formula & symmetry & case & functional & remark & substitution energy E$_{sub}$ [eV] \\
\hline
tetragonal ordered Mg$_{0.5}$Zn$_{0.5}$SiP$_{2}$ & I$\bar{4}$, tetragonal & tin dopant on a phosphorus site (Sn$_{P}$), 1 in every 16 substituted & BEEF-vdW & doubtful: it includes the strain energy of another functional's geometry & 2.37 \\